* Br₇Ca₂Cs₃ (space group I4/mmm): r²SCAN+rVV10 magnetic moment 0.00 μB/atom